Calculated properties

| crystal | system | method | remark | result |
|---|---|---|---|---|
| amorphous indium gallium zinc oxide with an atomic ratio of In:Ga:Zn = 1:2:1 | O atom (bonded to 2 Ga and 1 Zn; 3.36 Å from the defect) at an O vacancy holding one H (charge -1; as H on metal; the missing O was bonded to 1 In, 1 Ga and 1 Zn; nearest metals Ga at 1.6 Å, Zn at 1.7 Å, In at 2.5 Å, Zn at 3.2 Å and Ga at 3.2 Å) | r2SCAN | not checked against measurements; a learned potential made the glass; metals trap two of the electrons, and in HSE06 such forms are almost never as stable as charge +1; without the cell's charged background, about 0.2 eV higher per unit of positive charge; with the core hole its sign may differ | initial-state O 1s core-level binding energy shift relative to the O average in the defect-free film 0.13 eV; initial-state O 1s core-level binding energy shift relative to the same atom in the defect-free structure 0.08 eV |
| hydroxylated m-HfO2(-111) with 2.3 terminal OH, 2.3 bridging OH and 2.3 H2O per nm² | surface Hf atom (bonded to 7 O, and to F of the adsorbate; 2.4 Å below the adsorbate-free surface's top heavy atom) beside reacted XeF2 (split into Xe (with no bond to the surface) and 2 × F (on Hf)), surface concentration Γ = 0.76 nm⁻² | HSE06 ΔSCF on r2SCAN+rVV10 geometries | its lab check passed, but had no case like this; other products may be lower; less sure for a transition metal in a compound | Hf 4f7/2 BE shift from the substrate signal 0.56 eV |
| reaction of the SiGe model cluster Si(OH)3-GeH3 with OH⁻ and N(CH3)4⁺ in water that breaks the Si–Ge bond | 3 extra explicit H2O, [preassociated etchant] = 1 M, associative mechanism | r2SCAN-D4/SMD//B3LYP-D4 | this method missed its lab check; the change with temperature is unreliable; ωB97M-V's barriers for Ge and SiGe are far above those from measured etch rates | lg(k/s⁻¹) per bond from Eyring theory at 80 °C and c(preassociated etchant) = 1 mol/L 3.7 |
| free-standing (100) nanosheet of β-Ga2O3 (C2/m) containing 6 layers of cations | indexed on a 12.2 × 3.0 × 5.8 Å cell, 2×1 cell, bare, doped with 1 Si for Ga and 1 N for O per 35 Å² cell, dopants in the second cation layer | r2SCAN on r2SCAN+rVV10 geometries | not checked against measurements | solution energy (taking up α-cristobalite and NH3 and giving off β-Ga2O3 and H2O) 2.066 eV per Si; change in vacuum-level discontinuity on dopant incorporation (surface near the dopants minus remote surface) -0.68 eV |
| cleavage of SiH2I2* into SiHI2* + H* on a tetragonal MoSi2(112) slab terminated by Si and pre-covered by 2.4 (CH3)3CN per nm² | slab cell with a surface area of 1.65 nm² | RPBE//rev-vdW-DF2 | not checked against measurements | reaction energy at infinite separation of the adsorbed species 0.07 eV |
| Ca/W co-substituted Pca2₁ ZrO2 (Ca on 3.12% of cation sites, W on 3.12% of cation sites) | stress-free, single Zr30CaWO64 special quasirandom structure, collective polarization reversal through the nonpolar tetragonal intermediate | r2SCAN | the same calculation in r2SCAN+rVV10 missed its lab check; real films switch at far lower fields | intrinsic coercive field for forward switching, from the steepest slope of the energy path 8.6 MV/cm; intrinsic coercive field from the maximum slope of the switching path, backward 6.6 MV/cm |
| transition state of the gas-phase protolysis MoH2(EtCp)2 + HI → MoH(EtCp)2I + H2 | singlet reaction channel | ωB97X-D3(BJ) | - | length of the Mo-H bond being cleaved 2.39 Å; MBO of the breaking Mo–H bond 0.19; length of the H-I bond being cleaved 2.59 Å; MBO of the breaking H–I bond 0.05; length of the developing molybdenum–iodine bond 3.57 Å; Mo–I Mayer bond order (forming bond) 0.33 |
| near-interface N vacancy complexed with 2 H atoms at Al2O3/GaN(0001) | depth 0.9 Å in the GaN, N-polar (000-1) face against Al2O3, interface 2 | HISS | one site in one model; not checked against measurements | Eb relative to 2 free H atoms (positive if bound), at fixed charge q = +2 5.70 eV; Eb relative to 2 free H atoms (positive if bound), at fixed charge q = +1 3.84 eV; Eb relative to 2 free H atoms (positive if bound), at fixed charge q = 0 4.11 eV; Eb relative to 2 free H atoms (positive if bound), at fixed charge q = -1 4.87 eV; binding energy relative to 2 free H atoms (positive if bound), Fermi level at mid-gap of GaN 5.33 eV; Eb relative to 2 isolated H atoms (Eb > 0 if bound), EF at the conduction band minimum of GaN 4.30 eV |